Simulation summary

YScC3N6 [Cm] | MACE-MPA-0 (machine-learned potential) | E_form: -0.81 eV atom⁻¹
Ti2ZnSn [P4/mmm], substitutional aluminum impurity at the tin site, sublattice concentration 1/8 | SevenNet-0 (machine-learned potential) | energy of substitution: 0.08 eV